First-principles data

Crystal	Case	Functional	Remark	N_contacts/A for Pb(film)–Ir(electrode) [per nm²]	min. contact length (film Pb to electrode Ir) [angstrom]	Average Pb(film)–Ir(electrode) bond length [angstrom]
short-circuited Ir/PbTiO3/Ir heterostructure (tetragonal P4mm film, all layers (001)-oriented)	17 cation planes thick, ending in PbO, fcc Ir strained to fit the film, abrupt single-domain model, at the interface that the polarization points toward	r2SCAN+rVV10	not checked against measurements	6.6	2.72	2.72